Compound, Case, Theory, Remark, Result
clean W(110) surface, "reaction HfCp(NMe2)3 → Hf(C5H5)(NMe2)2* + NMe2* (HfCp(NMe2)3 = (cyclopentadienyl)tris(dimethylamido)hafnium) at a full inhibitor layer of butanoic acid (bound by nPrCOOH → C4H7O* + O* + ½ H2; 4.0 per nm²), 1.48 nm² slab cell, gas phase at 10 Pa", transition-state theory on r2SCAN+rVV10, "not checked against measurements; from a constrained structure, not a true saddle; the final products' energy is unknown; with estimated vibrations", "log10(r_net / s⁻¹) per site at 150 °C, competing reactions neglected -36.6; log10(r_net / s⁻¹) per site at 250 °C, competing reactions neglected -31.0; log10(r_net / s⁻¹) per site at 350 °C, competing reactions neglected -27.1"
Cu2O(100) with 5.6 bridging OH/nm² (model of native copper oxide), "reaction O-H* + Ru(tmm)(CO)3 → O-Ru(CO)3(tmm·H)* (Ru(tmm)(CO)3 = tricarbonyl(trimethylenemethane)ruthenium), 1.43 nm² slab cell, gas phase at 10 Pa", transition-state theory on optB88-vdW//r2SCAN+rVV10, "r2SCAN+rVV10 missed its lab check on sticking probabilities; the product can fall back, so it assumes a further step that takes 1 s; with estimated vibrations", "log10(r_net / s⁻¹) per site at 150 °C, competing reactions neglected -8.8; log10(r_net / s⁻¹) per site at 250 °C, competing reactions neglected -9.8; log10(r_net / s⁻¹) per site at 350 °C, competing reactions neglected -10.4; log10(r_net / s⁻¹) per site at 450 °C, competing reactions neglected -10.9"
non-crystalline Si3N4 with 4.3 surface NH2 and 4.3 surface NH per square nanometer, "reaction Mo(CO)6 → MoC6O6(NH2)* (in which the surface's Si-N bond parts, with what it took from the surface in brackets) at a full inhibitor layer of butanoic acid (bound by nPrCOOH + NH2* → C4H7O2* + NH3; 4.3 per nm²), 1.16 nm² slab cell, gas phase at 10 Pa", transition-state theory on ωB97M-V//r2SCAN+rVV10, "not checked against measurements; an unconfirmed saddle; its edge-sharing tetrahedra may be unusually reactive; one patch of a glass that a learned potential made; the product can fall back, so it assumes a further step that takes 1 s; the slab has a lower form; with estimated vibrations", "log10(r_net / s⁻¹) per site at 150 °C, competing reactions neglected -24.4; log10(r_net / s⁻¹) per site at 250 °C, competing reactions neglected -20.8; log10(r_net / s⁻¹) per site at 350 °C, competing reactions neglected -19.5"
"SiOCH model surface of methylated a-SiO2 (2.8 Si-CH3/nm², 1.4 OH/nm²)", "reaction O-H* + Al(iBu)3 → O-Al(iBu)2* + isobutane (Al(iBu)3 = triisobutylaluminium), 1.45 nm² slab cell, gas phase at 10 Pa", transition-state theory on rev-vdW-DF2//r2SCAN+rVV10, this method missed its lab check on sticking probabilities; crowded by its periodic images; one patch of a glass that a learned potential made; the slab may have a lower form, "log10(r_net / s⁻¹) per site at 150 °C, competing reactions neglected 4.3; log10(r_net / s⁻¹) per site at 250 °C, competing reactions neglected 4.2; log10(r_net / s⁻¹) per site at 350 °C, competing reactions neglected 3.9; log10(r_net / s⁻¹) per site at 450 °C, competing reactions neglected 3.3"